| Crystal | Space group | Case | Method | Surface formation energy [J/m^2] |
|---|---|---|---|---|
| BPS$_{4}$ (100) | #82 | slab thickness = 10.6 Å | PBEsol | 0.6 |